DFT results

compound  system  method  remark  result
amorphous HfO2 with 6.7 OH per nm²  H2O adsorbed on a full inhibitor layer of aniline (bound by aniline + OH* → C6H6N* + H2O; 4.2 per nm²), 1.19 nm² cell, gas at 10 Pa  transition-state theory on rev-vdW-DF2//r2SCAN+rVV10  r2SCAN+rVV10 missed its lab check on layers' densities and losses; one patch of a glass that a learned potential made  log10 θ_eq of the intact molecule at 250 °C, neglecting reactions -4.0
bare TiN(100) surface  Mo(CO)6 adsorbed on a full inhibitor layer of butyltrihydroxysilane (bound by Si(nBu)(OH)3 → SiC4H11O3* + ½ H2; 5.6 per nm²), 10 Pa gas pressure, 1.78 nm² cell  transition-state theory on optB88-vdW//r2SCAN+rVV10  not checked against measurements; with estimated vibrations  log10 θ_eq of the intact molecule at 250 °C, neglecting reactions -9.2
hydroxylated monoclinic ZrO2(-111), with 4.5 bridging OH per nm², carrying the product of O-H* + MoO2Br2 → O-MoO2Br* + HBr  reaction MoO2Br* + H2 → MoHOBr(OH)*, 10 Pa gas pressure, 1.33 nm² cell  transition-state theory on optB88-vdW//r2SCAN+rVV10  not checked against measurements; the product can fall back, so it assumes a further step that takes 1 s; with estimated vibrations  log10 of the net rate per site in s⁻¹ at 150 °C, ignoring competing reactions -18.3; log10 of the net rate per site in s⁻¹ at 250 °C, ignoring competing reactions -16.9; log10 of the net rate per site in s⁻¹ at 350 °C, ignoring competing reactions -16.1; log10 of the net rate per site in s⁻¹ at 450 °C, ignoring competing reactions -15.5
bare C54 TiSi2(001) surface  HfCl4 adsorbed on a full inhibitor layer of pyridine (bound by pyridine → C5H4N* + H*; 3.8 per nm²), less one molecule per cell,, 1.57 nm² surface unit cell  transition-state theory on rev-vdW-DF2//r2SCAN+rVV10  not checked against measurements; the slab has a lower form; with estimated vibrations  Arrhenius desorption activation energy of the intact molecule at 250 °C 1.75 eV; log10 of the first-order rate constant for molecular desorption in s⁻¹ at 150 °C -3.2; log10 of the first-order rate constant for molecular desorption in s⁻¹ at 250 °C 0.8; log10 of the first-order rate constant for molecular desorption in s⁻¹ at 350 °C 3.5
GaN(0001) with 3/4 ML OH and 1/4 ML H2O on the top-layer Ga atoms  MoO2Cl2 adsorbed, 1.05 nm² surface unit cell  r2SCAN+rVV10  includes a rearrangement of the surface; the polar slab has an unscreened field; the slab has a lower form  supercell dipole moment change due to adsorption, positive when the positive end points to the vacuum -0.41 e Å; vibrational zero-point term in the adsorption energy 0.02 eV; entropy of adsorption in the harmonic approximation at 250 °C and 1 bar -223 J/(mol K)
wurtzite-phase ZnO(0001) hydroxylated to a coverage of 5.6 bridge-bonded OH per nm²  reaction Ru(dmbd)(CO)3 → RuC9H10O3* (in which the surface's O-H bond parts; Ru(dmbd)(CO)3 = tricarbonyl(2,3-dimethylbutadiene)ruthenium), 1.08 nm² surface unit cell  HSE06-D3(BJ)//r2SCAN+rVV10  r2SCAN+rVV10 missed its lab check on barriers; the polar slab has an unscreened field  energy of the transition state with respect to the separated reactants -0.23 eV
Cu(111) (clean surface)  reaction Co(CO)3(NO) → Co(CO)2(NO)* + CO* at a full inhibitor layer of butanethiol (bound by BuSH → C4H9S* + ½ H2; 6.1 per nm²), less one molecule per cell,, 10 Pa gas pressure, 1.48 nm² cell  transition-state theory on optB88-vdW//r2SCAN+rVV10  not checked against measurements; from a constrained structure, not a true saddle; the inhibitors move aside, over an unknown barrier; the top may be a constrained point on the way into the layer; with estimated vibrations  decadic logarithm of the rate coefficient in s⁻¹ for reaction out of the adsorbed state at 250 °C -3.9
a-SiO2 with a surface OH coverage of 4.1 per nm²  reaction [C6H6O3P]* + Ru(tmm)(CO)3 → [C6H6O3P]Ru(tmm)(CO)2* + CO (Ru(tmm)(CO)3 = tricarbonyl(trimethylenemethane)ruthenium) at a full inhibitor layer of phenylphosphonic acid (bound by PhPO3H2 + OH* → PC6H6O3* + H2O; 3.4 per nm²), less one molecule per cell,, 10 Pa gas pressure, 1.45 nm² cell  transition-state theory on HSE06-D3(BJ)//r2SCAN+rVV10  not checked against measurements; an unconfirmed saddle; one patch of a glass that a learned potential made; the slab has a lower form; with estimated vibrations  log10 of the net rate per site in s⁻¹ at 150 °C, ignoring competing reactions -12.5; log10 of the net rate per site in s⁻¹ at 250 °C, ignoring competing reactions -10.2; log10 of the net rate per site in s⁻¹ at 350 °C, ignoring competing reactions -8.6
Si(100)(2×1) saturated with one OH/H pair per dimer (all OH on one side of the row)  tetrakis(ethylmethylamido)hafnium adsorbed, 1.18 nm² surface unit cell  transition-state theory on optB88-vdW//r2SCAN+rVV10  not checked against measurements; crowded by its periodic images  Arrhenius desorption activation energy of the intact molecule at 250 °C 1.42 eV; log10 of the first-order rate constant for molecular desorption in s⁻¹ at 150 °C 5.2; log10 of the first-order rate constant for molecular desorption in s⁻¹ at 250 °C 8.5; log10 of the first-order rate constant for molecular desorption in s⁻¹ at 350 °C 10.6; log10 of the first-order rate constant for molecular desorption in s⁻¹ at 450 °C 12.2
W(110) (clean surface)  reaction [C6H6N]* + HfCp2Me2 → Me* + [C6H6N]Hf(C5H5)2Me* (HfCp2Me2 = bis(cyclopentadienyl)dimethylhafnium) at a full inhibitor layer of aniline (bound by aniline → C6H6N* + ½ H2; 2.7 per nm²), 1.48 nm² surface unit cell  rev-vdW-DF2//r2SCAN+rVV10  not checked against measurements  reaction energy to the adsorbed products, relative to the separated reactants -0.84 eV
amorphous Si3N4 with 4.3 NH2 and 4.3 NH per nm², carrying the product of N-H* + Ru(EtCp)(NC4H4) → N-Ru(EtCp)* + pyrrole  reaction Ru(EtCp)* + H2 → RuH* + EtCpH, 10 Pa gas pressure, 1.16 nm² cell  transition-state theory on optB88-vdW//r2SCAN+rVV10  not checked against measurements; a lower path may exist; its edge-sharing tetrahedra may be unusually reactive; one patch of a glass that a learned potential made; the precursor's own reaction is doubtful; the product can fall back, so it assumes a further step that takes 1 s; the saddle covers only part of the step; the slab has a lower form; with estimated vibrations  log10 of the net rate per site in s⁻¹ at 150 °C, ignoring competing reactions -19.6; log10 of the net rate per site in s⁻¹ at 250 °C, ignoring competing reactions -18.0; log10 of the net rate per site in s⁻¹ at 350 °C, ignoring competing reactions -16.7; log10 of the net rate per site in s⁻¹ at 450 °C, ignoring competing reactions -13.7
Ru(0001) (clean surface)  reaction Ru(tmm)(CO)3 → C7H5O3Ru* + H* (by C-H scission; Ru(tmm)(CO)3 = tricarbonyl(trimethylenemethane)ruthenium) at a full inhibitor layer of acetone (bound by acetone → C3H5O* + ½ H2; 4.4 per nm²), 10 Pa gas pressure, 1.57 nm² cell  transition-state theory on r2SCAN+rVV10  not checked against measurements; an unconfirmed saddle; the inhibitors move aside, over an unknown barrier; with estimated vibrations  log10(ν / s⁻¹) of the reaction out of the adsorbed state at 250 °C 12.5; decadic logarithm of the rate coefficient in s⁻¹ for reaction out of the adsorbed state at 250 °C 0.0
OH-terminated wz-CoO(0001), 5.7 bridge-bonded OH per nm², a model for cobalt's native oxide  reaction C2H5O* + H2O → EtOH + OH* at a full inhibitor layer of ethanol (bound by EtOH + OH* → C2H5O* + H2O; 5.7 per nm²), 1.40 nm² surface unit cell  r2SCAN+rVV10  the reference surface relaxed to a lower form  d_TS(H–O) of the bond formed in the reaction 1.36 angstrom; d_TS(O–Co) of the bond formed in the reaction 2.05 angstrom; O–H separation at the saddle point for the bond that breaks 1.08 angstrom; smallest of the 3 scissile oxygen–cobalt bond distances at the transition state 1.97 angstrom; longest of the 3 scissile O–Co bond lengths in the TS geometry 2.93 angstrom; minimum possible magnitude of the transition state's imaginary frequency 70 1/cm
a-Al2O3 with a surface OH coverage of 7.2 per nm²  MoCl5 adsorbed on a full inhibitor layer of phenylphosphonic acid (bound by PhPO3H2 + OH* → PC6H6O3* + H2O; 3.6 per nm²), less one molecule per cell,, 1.11 nm² surface unit cell  r2SCAN+rVV10  one patch of a glass that a learned potential made; the reference layer relaxed to a lower form; the slab has a lower form  d(Cl_mol···H_inh), shortest 2.13 angstrom; d(Mo_mol···O_inh), shortest 2.18 angstrom; precursor Mo height relative to the top of the undisturbed layer (highest heavy atom) -1.1 angstrom; total Bader charge of the adsorbed molecule -0.17 e
bare β-Mo2N(001)  reaction HfCl4 → HfCl3* + Cl*, 1.44 nm² surface unit cell  optB88-vdW//r2SCAN+rVV10  not checked against measurements; its electronic state is in doubt; r2SCAN+rVV10's magnetism here may be an artefact; the product is barely a minimum; the slab has a lower form  reaction energy to the adsorbed products, relative to the separated reactants -2.65 eV
bare Co(0001)  Co(CO)3(NO) adsorbed, 0.84 nm² cell  optB88-vdW//r2SCAN+rVV10  not checked against measurements  energy change on adsorption of the intact molecule (negative if bound) -2.52 eV
hydroxylated hexagonal La2O3(0001) slab with a surface OH concentration of 10.0 nm⁻²  reaction O-H* + Hf(NMe2)4 → O-Hf(NMe2)3* + HNMe2 (Hf(NMe2)4 = tetrakis(dimethylamido)hafnium) at a full inhibitor layer of aniline (bound by aniline + OH* → C6H6N* + H2O; 3.3 per nm²), less one molecule per cell,, 10 Pa gas pressure, 1.20 nm² cell  transition-state theory on ωB97M-V//r2SCAN+rVV10  not checked against measurements; the slab has a lower form; the surface has many forms, and lower ones may exist; with estimated vibrations  decadic logarithm of the rate coefficient in s⁻¹ for reaction out of the adsorbed state at 250 °C -0.6
Mo(110) (clean surface)  reaction Mo(PhEt)2 → Mo(PhEt)* + PhEt* (Mo(PhEt)2 = bis(ethylbenzene)molybdenum) at a full inhibitor layer of acetylacetone (enol) (bound by Hacac → C5H7O2* + ½ H2; 3.3 per nm²), less one molecule per cell,, 1.54 nm² surface unit cell  rev-vdW-DF2//r2SCAN+rVV10  not checked against measurements; from a constrained structure, not a true saddle; the top may be a constrained point on the way into the layer  energy of the transition state with respect to the separated reactants 2.15 eV
amorphous WO3 with 4.1 OH per nm² (a model of tungsten's native oxide)  reaction O-H* + MoCl5 → O-MoCl4* + HCl at a full inhibitor layer of ethanol (bound by EtOH + OH* → C2H5O* + H2O; 3.4 per nm²), less one molecule per cell,, 1.46 nm² cell, gas at 10 Pa  transition-state theory on rev-vdW-DF2//r2SCAN+rVV10  not checked against measurements; a lower path may exist; from a constrained structure, not a true saddle; one patch of a glass that a learned potential made; the products lie above the transition state; with estimated vibrations  decadic logarithm of the rate coefficient in s⁻¹ for reaction out of the adsorbed state at 400 °C 5.2
Ir(111) (clean surface)  reaction [C4H9S]* + HfCl4 → Cl* + [C4H9S]HfCl3 at a full inhibitor layer of butanethiol (bound by BuSH → C4H9S* + ½ H2; 5.7 per nm²), less one molecule per cell,, 1.59 nm² surface unit cell  r2SCAN+rVV10  not checked against measurements; from a constrained structure, not a true saddle; the top may be a constrained point on the way into the layer  energy of the transition state with respect to the separated reactants 0.49 eV
bare NiAl(110)  reaction Ru(EtCp)2 → C14H17Ru* + H* (by C-H scission; Ru(EtCp)2 = bis(ethylcyclopentadienyl)ruthenium) at a full inhibitor layer of butanethiol (bound by BuSH → C4H9S* + ½ H2; 6.5 per nm²), 0.92 nm² cell  r2SCAN+rVV10  not checked against measurements; a surface atom is drawn up, over an unknown barrier; an inhibitor lifts off the surface, over an unknown barrier; from a constrained structure, not a true saddle; includes a rearrangement of the surface; its electronic state is in doubt  energy of the transition state with respect to the separated reactants 2.89 eV; inhibitor-induced shift in transition-state energy (inhibited minus uninhibited surface, each at its best site) 3.04 eV
bare c-TaN(100) (distorted)  reaction HfCl4 → HfCl3* + Cl* at a full inhibitor layer of butylphosphonic acid (bound by BuPO3H2 → PC4H10O3* + ½ H2; 5.2 per nm²), 10 Pa gas pressure, 1.54 nm² cell  transition-state theory on r2SCAN+rVV10  not checked against measurements; a structure isn't fully relaxed; from a constrained structure, not a true saddle; its electronic state is in doubt; the ideal slab's distortion is peculiar to this cell; with estimated vibrations  log10(ν / s⁻¹) of the reaction out of the adsorbed state at 250 °C 11.6; decadic logarithm of the rate coefficient in s⁻¹ for reaction out of the adsorbed state at 250 °C -51.9
Cl-terminated Si0.5Ge0.5(100)-(2×1) (one Cl per dimer atom)  reaction Cl* + PH2(tBu) → PH(tBu)* + HCl (PH2(tBu) = (tert-butyl)phosphine), 10 Pa gas pressure, 1.22 nm² cell  transition-state theory on optB88-vdW//r2SCAN+rVV10  r2SCAN+rVV10 missed its lab check on sticking probabilities; a lower, reacted state exists; one random arrangement of the alloy  log10 of the net rate per site in s⁻¹ at 150 °C, ignoring competing reactions -4.7; log10 of the net rate per site in s⁻¹ at 250 °C, ignoring competing reactions -3.8; log10 of the net rate per site in s⁻¹ at 350 °C, ignoring competing reactions -3.2; log10 of the net rate per site in s⁻¹ at 450 °C, ignoring competing reactions -2.7
bare Cu(111) versus α-cristobalite SiO2(101) with 4.9 Si-H per nm²  initial uptake of methoxo(methyl)bis(methylcyclopentadienyl)hafnium with no inhibitor, precursor gas at 10 Pa  transition-state theory on rev-vdW-DF2//r2SCAN+rVV10 (no better than guessing on published processes)  this method missed its lab check on sticking probabilities; first steps on ideal surfaces, not a film's selectivity; the limits are for a further step that takes 1 s or no time; this approach missed its lab check on selectivity; uptake on Cu(111) may be too high  lower limit of log10 of the uptake rate on copper (111) over that on hydrogen-terminated cristobalite at 150 °C 5.8; lower limit of log10 of the uptake rate on copper (111) over that on hydrogen-terminated cristobalite at 250 °C 4.9; lower limit of log10 of the uptake rate on copper (111) over that on hydrogen-terminated cristobalite at 350 °C 4.3; upper estimate of the decadic logarithm of the uptake-rate ratio of Cu(111) to H-terminated cristobalite SiO₂ at 150 °C 19.5; upper estimate of the decadic logarithm of the uptake-rate ratio of Cu(111) to H-terminated cristobalite SiO₂ at 250 °C 16.0; upper estimate of the decadic logarithm of the uptake-rate ratio of Cu(111) to H-terminated cristobalite SiO₂ at 350 °C 13.6
bare Ta(110)  MoCl5 adsorbed on a full inhibitor layer of aniline (bound by aniline → C6H6N* + ½ H2; 2.4 per nm²), less one molecule per cell,, 1.23 nm² cell  r2SCAN+rVV10  not checked against measurements  energy change on adsorption of the intact molecule (negative if bound) -7.59 eV